DFT results

We ran r2SCAN+rVV10 on the reaction O-Mg(C5H5)* + H2O + H2O → O-Mg(OH)* + CpH + H2O (co-reactant's ligand exchange; following O-H* + MgCp2 → O-Mg(C5H5)* + CpH; the grafted Mg is bonded to one O and one OH of the surface) on α-cristobalite SiO2(101) with 4.9 single silanols per nm² (1.63 nm² cell) (remark: not checked against measurements) and found that its co-adsorption energy of the two molecules in the initial state, with negative values meaning binding is -2.05 eV, its reaction energy ΔE, separated reactants → separated products is -0.08 eV, its reaction energy to the adsorbed product state, referenced to the separated reactants, before desorption is -1.70 eV and its total desorption energy of the two gaseous products is 1.62 eV.
When the etch step (*Si)3Si(CH3) + HF(g) + H2O(g) → (*Si)2SiF(CH3) + *SiH + H2O(g) (HF breaking the Si-Si back bond, with H2O as the proton's relay) on CH3-terminated Si(111) (one CH3 per top-layer Si) (periodic slab with a lateral area of 1.15 nm²) is calculated with HSE06-D3(BJ)//r2SCAN+rVV10 with a ωB97M-V cluster correction (remark: not checked against measurements), the energy change on co-adsorbing the two unreacted molecules (negative means bound) is -0.59 eV, the overall reaction energy (isolated reactants to isolated products) is 0.09 eV, the E(adsorbed products) − E(separated reactants) is -0.11 eV and the E_des of the gaseous product is 0.20 eV.